First-principles data

Co in P63/mmc, in uniaxial strain normal to (10-10), lateral lattice held | PBEsol (remark: past the first instability in PBEsol) | spacing of the Co-Co neighbours stretched most by the load at 15% strain in tension: 2.738 Å | spacing of the Co-Co neighbours stretched most by the load at 18% strain in tension: 2.796 Å | spacing of the Co-Co neighbours stretched most by the load at 21% strain in tension: 2.853 Å | spacing of the Co-Co neighbours stretched most by the load at 24% strain in tension: 2.911 Å | spacing of the Co-Co neighbours stretched most by the load at 27% strain in tension: 2.969 Å | spacing of the Co-Co neighbours stretched most by the load at 30% strain in tension: 3.027 Å
CoAl in Pm-3m, in shear on (123) along [-1-11], other stresses relaxed | r2SCAN | d(Co–Co) (most elongated Co–Co bond, shear strain γ = 17.5%): 3.129 Å | d(Co–Co) (most elongated Co–Co bond, shear strain γ = 21%): 3.194 Å | d(Co–Co) (most elongated Co–Co bond, shear strain γ = 24.5%): 3.260 Å | d(Co–Co) (most elongated Co–Co bond, shear strain γ = 28%): 3.325 Å | d(Co–Co) (most elongated Co–Co bond, shear strain γ = 31.5%): 3.386 Å | d(Co–Co) (most elongated Co–Co bond, shear strain γ = 35%): 3.443 Å